Simulation summary

the reaction SiH3SiH* → SiH3* + SiH* on Ni/Si-terminated NiSi(111)
functional: harmonic transition-state theory on r2SCAN+rVV10//rev-vdW-DF2
remark: the same calculation in rev-vdW-DF2 missed its lab check on barriers; the surface itself rearranges
log10 kf(200 °C) in s⁻¹: 11.1
log10 kf(300 °C) in s⁻¹: 11.3
log10 kf(400 °C) in s⁻¹: 11.5
log10 of the backward rate constant in site⁻¹ s⁻¹ at 300 °C and unit coverages: 0.3

hydroxylated α-cristobalite SiO2(101) with 4.9 single silanols per nm², reaction O-H* + Hf(NEt2)4 → O-Hf(NEt2)3* + HNEt2 (first ligand exchange), in-plane supercell area 1.63 nm²
functional: r2SCAN+rVV10
ZPE contribution to the adsorption energy of the precursor state before reaction: 0.01 eV

Mo in Im-3m, cubic, [1-11] step on the (110) surface, unreconstructed monatomic step, vicinal (4 3 -1) surface, terrace width 8.9 Å, Mo atom with coordination number 8 (cutoff 3.25 Å)
functional: DFT (PBEsol)
displacement u⊥ from the bulk lattice site (normal to the vicinal plane, positive outwards): -0.20 Å
mean signed deviation of bond lengths from their bulk values: -2.9 %
centre of the occupied d band (εd − EF): -2.21 eV

Ru2Si in Pnma, Cl replacing Ru, 4c ruthenium site, first neighbor a silicon atom 2.44 Å away
functional: RPBE + defect scattering theory
remark: not checked against measurements
average residual resistivity per at.% over crystal directions, dilute limit: 66.0 μΩ cm per at.%

reaction Ru(chd)(CO)3* → Ru(cyclo[CH2CHCHCHCHCH])(CO)3* + H* on Ru(0001), chd: 1,3-cyclohexadiene
functional: harmonic transition-state theory on r2SCAN+rVV10//rev-vdW-DF2
remark: the same calculation in rev-vdW-DF2 missed its lab check on barriers
log10 kf(200 °C) in s⁻¹: 10.5
log10 kf(300 °C) in s⁻¹: 11.1
log10 kf(400 °C) in s⁻¹: 11.6
log10 of the backward rate constant in site⁻¹ s⁻¹ at 300 °C and unit coverages: 4.9
log₁₀ of the surface reaction probability per collision from the gas phase at 300 °C: 0.0

aqueous half-reaction [Co(C2H4NO2)(H2O)4]²⁺ + e⁻ ⇌ [Co(C2H4NO2)(H2O)4]⁺, ligand, in any protonation state: glycinate
functional: r2SCAN-D4/SMD//B3LYP-D4 with 12 explicit outer waters
remark: the method's mean absolute error on like measurements is 0.30 V
E⁰ vs. standard hydrogen electrode: 0.39 V

gaseous NiI2, name: nickel diiodide
functional: ωB97M-V//ωB97X-D3(BJ)
remark: not a one-electron transition, so may not be a spectrum's first strong band
energy of the optimised anion relative to the vertically formed anion: -0.04 eV

gas-phase dissociative ionization e⁻ + SiEt(OMe)3 → SiEt(OMe)2 + OCH3⁺ (rearranged) + 2 e⁻
functional: ωB97M-V//ωB97X-D3(BJ)
remark: not checked against measurements
thermochemical reaction threshold ΔE(0 K): 12.44 eV

Ta(NH)F* → Ta(NH)* + F* on the N-terminated ε-TaN(10-11) surface
functional: harmonic transition-state theory on r2SCAN+rVV10//rev-vdW-DF2
remark: the same calculation in rev-vdW-DF2 missed its lab check on barriers
log10 kf(200 °C) in s⁻¹: 1.2
log10 kf(300 °C) in s⁻¹: 3.1
log10 kf(400 °C) in s⁻¹: 4.5
log10 of the backward rate constant in site⁻¹ s⁻¹ at 300 °C and unit coverages: 6.8

bare Co(0001) slab, surface Co atom (bonded to 9 Co, and to Cl of the adsorbate; 0.1 Å above the adsorbate-free surface's top heavy atom; one of 6 alike) beside reacted BCl3 (split into BCl (on Co) and 2 × Cl (on Co)), θ = 1.19 nm⁻²
functional: r2SCAN ΔSCF on r2SCAN+rVV10 geometries
remark: its lab check passed, but had no case like this; its calibration, in a metal, may not carry over; other products may be lower; about the mean of a spin-split line
Co 2p3/2 core-level binding energy (CLBE, Fermi-level reference, aligned to one measured peak): 778.30 eV

non-crystalline In–Ga–Zn oxide with [In]:[Ga]:[Zn] = 4:1:1, O atom (bonded to 3 In and 1 Ga; to 2 In and 1 Ga without the defect; 3.00 Å from the defect) at an O vacancy holding two H (charge +2; as one H on metal and a hydroxyl; the missing O was bonded to 4 In; nearest metals In at 2.1 Å, In at 2.2 Å, In at 2.3 Å, In at 2.7 Å and In at 3.6 Å)
functional: LAK on r2SCAN geometries
remark: such values missed their lab check; a learned potential made the glass; includes a lasting rearrangement of the glass
¹⁷O quadrupolar coupling constant C_Q: 3.86 MHz

clean Ge(001)-(2×1) under −3.0% biaxial strain, reaction SiHCl3(g) → SiHCl2* + Cl* (dissociative adsorption; the two halves go to the two atoms of one dimer) at whichever two nearby dimer atoms give the lowest path (bare Ge and bare Ge), in-plane supercell area 2.41 nm²
functional: rev-vdW-DF2//r2SCAN+rVV10
remark: r2SCAN+rVV10 missed its lab check on barriers
barrier height referenced to the adsorbed state: 0.44 eV
transition-state energy relative to the separated reactants: 0.09 eV
barrier for the reverse reaction: 1.42 eV
energetic span δE, max(Ej − Ei) with state j after state i: 0.44 eV

InP in F-43m, cubic, shear plane (111), shear direction [11-2], remaining stresses zero
functional: DFT (r2SCAN)
Cauchy shear stress at 21% shear strain: 3.74 GPa
Cauchy shear stress at 24.5% shear strain: 4.06 GPa
Cauchy shear stress at 28% shear strain: 4.32 GPa
Cauchy shear stress at 31.5% shear strain: 4.55 GPa
Cauchy shear stress at 35% shear strain: 4.71 GPa
Cauchy shear stress at 38.5% shear strain: 4.73 GPa

ruthenium interstitial in amorphous Zn2SiO4, average of the lowest-energy sites of the cells
functional: DD-PBE0 on r2SCAN geometries
remark: not checked against measurements; a learned potential made the glass
transition level (4+/3+) above Ev: 1.83 eV
triple donor level (3+/2+) above Ev: 3.02 eV
double donor level (2+/1+) above Ev: 3.31 eV
donor level (1+/0) above Ev: 4.08 eV

HfF4(100), reaction Hf* + 4 F* + SiBr4(g) → Hf vacancy + HfF3Br(g) + SiFBr3(g) at a top Hf atom (originally bonded to 6 F), 1.52 nm² cell
functional: r2SCAN+rVV10
remark: this method missed its lab check on which materials etch
overall ΔE per removed atom: 3.27 eV

C54-TiSi2, H diffusing interstitially, path: the lowest for long-range travel along one line
functional: RPBE
remark: a rival form or path lies close; not checked against measurements
lowest eigenvalue of the saddle-point elastic dipole tensor relative to the orientation-averaged ground state (positive for lattice expansion): -1.0 eV
intermediate principal value of the saddle-point elastic dipole tensor relative to the orientation-averaged ground state (positive = expansive): -0.8 eV
highest principal value of the activation elastic dipole tensor (saddle point minus orientation-averaged ground state, positive for expansion): 3.9 eV